- YRh2Ge2 (I4/mmm, No. 139), DFT-r2SCAN optimised crystal structure: hybrid DFT (HSE06) a-axis ρ₀λ figure of merit in the constant-mean-free-path approximation 23.1 ×10⁻¹⁶ Ω m², product of bulk resistivity and electron mean free path for current along c, with constant mean free path 11.7 ×10⁻¹⁶ Ω m², ρ·λ (constant-MFP model, with ρ taken as 3/Tr σ) 17.4 ×10⁻¹⁶ Ω m²
- Hf6NiSb2 (P-62m), r2SCAN structure: DFT (r2SCAN) a-axis ρ₀λ figure of merit in the constant-mean-free-path approximation 92.4 ×10⁻¹⁶ Ω m², product of bulk resistivity and electron mean free path for current along c, with constant mean free path 6.96 ×10⁻¹⁶ Ω m², ρ·λ (constant-MFP model, with ρ taken as 3/Tr σ) 18.1 ×10⁻¹⁶ Ω m²
- Sr10Al4Si6O (Immm, No. 71), structure optimized with r2SCAN, axes chosen so that c > b > a: DFT-PBEsol a-axis ρ₀λ figure of merit in the constant-mean-free-path approximation 38.7 ×10⁻¹⁶ Ω m², ρλ along the b axis at constant λ 395 ×10⁻¹⁶ Ω m², product of bulk resistivity and electron mean free path for current along c, with constant mean free path 463 ×10⁻¹⁶ Ω m², ρ·λ (constant-MFP model, with ρ taken as 3/Tr σ) 98.2 ×10⁻¹⁶ Ω m²
- Hf2PbC MAX phase, DFT-r2SCAN optimised crystal structure: LAK a-axis ρ₀λ figure of merit in the constant-mean-free-path approximation 9.79 ×10⁻¹⁶ Ω m², product of bulk resistivity and electron mean free path for current along c, with constant mean free path 40.6 ×10⁻¹⁶ Ω m², ρ·λ (constant-MFP model, with ρ taken as 3/Tr σ) 13.1 ×10⁻¹⁶ Ω m²
- Zr5Al4 (P63/mcm, No. 193), DFT-r2SCAN optimised crystal structure: r2SCAN + spin-orbit coupling a-axis ρ₀λ figure of merit in the constant-mean-free-path approximation 29.6 ×10⁻¹⁶ Ω m², product of bulk resistivity and electron mean free path for current along c, with constant mean free path 11.9 ×10⁻¹⁶ Ω m², ρ·λ (constant-MFP model, with ρ taken as 3/Tr σ) 19.8 ×10⁻¹⁶ Ω m²
- Mo2SbS2 (P21/m), r2SCAN structure, axes b < a < c: DFT (r2SCAN) ρ·λ (constant-MFP model, with ρ taken as 3/Tr σ) 27.9 ×10⁻¹⁶ Ω m²
- Nb2CS2 (R-3m, No. 166), DFT-r2SCAN optimised crystal structure: hybrid DFT (HSE06) (remark: without dispersion, so weakly bound layers or chains may lie too far apart) a-axis ρ₀λ figure of merit in the constant-mean-free-path approximation 13.3 ×10⁻¹⁶ Ω m², product of bulk resistivity and electron mean free path for current along c, with constant mean free path 221 ×10⁻¹⁶ Ω m², ρ·λ (constant-MFP model, with ρ taken as 3/Tr σ) 19.3 ×10⁻¹⁶ Ω m²
- L12 Pt3Ag, DFT-r2SCAN optimised crystal structure: LAK ρ₀λ product (constant mean free path approximation) 7.12 ×10⁻¹⁶ Ω m²
- fluorite-type NiSi2, DFT-r2SCAN optimised crystal structure: DFT (r2SCAN) ρ₀λ product (constant mean free path approximation) 13.8 ×10⁻¹⁶ Ω m²
- NaPd3O4 (Pm-3n, No. 223), DFT-r2SCAN optimised crystal structure: DFT-PBEsol ρ₀λ product (constant mean free path approximation) 20.3 ×10⁻¹⁶ Ω m²
- δ-Ni2Al3 (P-3m1), r2SCAN structure: DFT (r2SCAN) a-axis ρ₀λ figure of merit in the constant-mean-free-path approximation 12.3 ×10⁻¹⁶ Ω m², product of bulk resistivity and electron mean free path for current along c, with constant mean free path 20.7 ×10⁻¹⁶ Ω m², ρ·λ (constant-MFP model, with ρ taken as 3/Tr σ) 14.3 ×10⁻¹⁶ Ω m²
- Sr2Rh (Fm-3m), r2SCAN structure: DFT (r2SCAN) (remark: the lattice has imaginary phonons at 295 K in one or more functionals) ρ₀λ product (constant mean free path approximation) 16.8 ×10⁻¹⁶ Ω m²
- YZnSn (P63/mmc, No. 194), DFT-r2SCAN optimised crystal structure: LAK a-axis ρ₀λ figure of merit in the constant-mean-free-path approximation 42.4 ×10⁻¹⁶ Ω m², product of bulk resistivity and electron mean free path for current along c, with constant mean free path 88.5 ×10⁻¹⁶ Ω m², ρ·λ (constant-MFP model, with ρ taken as 3/Tr σ) 51.3 ×10⁻¹⁶ Ω m²
- YAl2Si2 (P-3m1, No. 164), DFT-r2SCAN optimised crystal structure: hybrid DFT (HSE06) a-axis ρ₀λ figure of merit in the constant-mean-free-path approximation 12.5 ×10⁻¹⁶ Ω m², product of bulk resistivity and electron mean free path for current along c, with constant mean free path 106 ×10⁻¹⁶ Ω m², ρ·λ (constant-MFP model, with ρ taken as 3/Tr σ) 17.7 ×10⁻¹⁶ Ω m²
- LiCu2P2 (I4/mmm, No. 139), DFT-r2SCAN optimised crystal structure: hybrid DFT (HSE06) a-axis ρ₀λ figure of merit in the constant-mean-free-path approximation 17.3 ×10⁻¹⁶ Ω m², product of bulk resistivity and electron mean free path for current along c, with constant mean free path 17.0 ×10⁻¹⁶ Ω m², ρ·λ (constant-MFP model, with ρ taken as 3/Tr σ) 17.2 ×10⁻¹⁶ Ω m²
- AlB2-type HfB2 (P6/mmm), r2SCAN structure: LAK a-axis ρ₀λ figure of merit in the constant-mean-free-path approximation 20.6 ×10⁻¹⁶ Ω m², product of bulk resistivity and electron mean free path for current along c, with constant mean free path 22.4 ×10⁻¹⁶ Ω m², ρ·λ (constant-MFP model, with ρ taken as 3/Tr σ) 21.2 ×10⁻¹⁶ Ω m²
- B33 TiNi (Cmcm, No. 63), DFT-r2SCAN optimised structure, a_0 < c_0 < b_0: hybrid DFT (HSE06) a-axis ρ₀λ figure of merit in the constant-mean-free-path approximation 17.8 ×10⁻¹⁶ Ω m², ρλ along the b axis at constant λ 30.1 ×10⁻¹⁶ Ω m², product of bulk resistivity and electron mean free path for current along c, with constant mean free path 20.5 ×10⁻¹⁶ Ω m², ρ·λ (constant-MFP model, with ρ taken as 3/Tr σ) 21.7 ×10⁻¹⁶ Ω m²
- I (Immm, No. 71), structure optimized with r2SCAN, axes chosen so that c > b > a: hybrid DFT (HSE06) (remark: without dispersion, so weakly bound layers or chains may lie too far apart; the lattice has imaginary phonons at 295 K in one or more functionals) a-axis ρ₀λ figure of merit in the constant-mean-free-path approximation 7.71 ×10⁻¹⁶ Ω m², ρλ along the b axis at constant λ 21.2 ×10⁻¹⁶ Ω m², product of bulk resistivity and electron mean free path for current along c, with constant mean free path 3330 ×10⁻¹⁶ Ω m², ρ·λ (constant-MFP model, with ρ taken as 3/Tr σ) 16.9 ×10⁻¹⁶ Ω m²
- BaIn2 (Imma, No. 74), structure optimized with r2SCAN, axes chosen so that c > b > a: hybrid DFT (HSE06) a-axis ρ₀λ figure of merit in the constant-mean-free-path approximation 47.6 ×10⁻¹⁶ Ω m², ρλ along the b axis at constant λ 90.2 ×10⁻¹⁶ Ω m², product of bulk resistivity and electron mean free path for current along c, with constant mean free path 76.2 ×10⁻¹⁶ Ω m², ρ·λ (constant-MFP model, with ρ taken as 3/Tr σ) 66.3 ×10⁻¹⁶ Ω m²
- MAX-phase Ti2GeC, DFT-r2SCAN optimised crystal structure: DFT (r2SCAN) a-axis ρ₀λ figure of merit in the constant-mean-free-path approximation 11.5 ×10⁻¹⁶ Ω m², product of bulk resistivity and electron mean free path for current along c, with constant mean free path 15.4 ×10⁻¹⁶ Ω m², ρ·λ (constant-MFP model, with ρ taken as 3/Tr σ) 12.5 ×10⁻¹⁶ Ω m²
- Ti3SiC2 (P63/mmc): RPBE (remark: not checked against measurements) a-axis ρ₀λ figure of merit in the constant-mean-free-path approximation 15.8 ×10⁻¹⁶ Ω m², product of bulk resistivity and electron mean free path for current along c, with constant mean free path 15.3 ×10⁻¹⁶ Ω m², orientation-averaged ρ₀λ figure of merit in the constant-mean-free-path approximation 15.6 ×10⁻¹⁶ Ω m²
- Nb2CS MAX phase (P63/mmc, No. 194), DFT-r2SCAN optimised crystal structure: DFT (r2SCAN) a-axis ρ₀λ figure of merit in the constant-mean-free-path approximation 9.09 ×10⁻¹⁶ Ω m², product of bulk resistivity and electron mean free path for current along c, with constant mean free path 28.8 ×10⁻¹⁶ Ω m², ρ·λ (constant-MFP model, with ρ taken as 3/Tr σ) 11.8 ×10⁻¹⁶ Ω m²
- YNi3Ga2 (P6/mmm), r2SCAN structure: DFT-PBEsol a-axis ρ₀λ figure of merit in the constant-mean-free-path approximation 39.1 ×10⁻¹⁶ Ω m², product of bulk resistivity and electron mean free path for current along c, with constant mean free path 6.47 ×10⁻¹⁶ Ω m², ρ·λ (constant-MFP model, with ρ taken as 3/Tr σ) 14.6 ×10⁻¹⁶ Ω m²
- L12 Pt3Al, DFT-r2SCAN optimised crystal structure: r2SCAN + spin-orbit coupling (remark: the lattice has imaginary phonons at 295 K in one or more functionals) ρ₀λ product (constant mean free path approximation) 11.6 ×10⁻¹⁶ Ω m²